- CsNa2F3 (Immm, #71), (010) surface, 4.6-Å-thick slab: HSE12s ionization potential 8.2 eV
- B2 ScRu, Zr_Sc, 1/16 substitution: LAK density of states within about 0.4 eV of the Fermi level 0.791 states/eV per atom
- RuNiAl12 (Amm2, #38): HSE06 hybrid DFT density of states within about 0.4 eV of the Fermi level 0.337 states/eV per atom
- ordered SrMg0.5Zn0.5, film with its surfaces parallel to the (110) planes, roughly 8 angstroms thick: v2-sregTM (remark: doubtful) density of states within about 0.2 eV of the Fermi level 1.134 states/eV per atom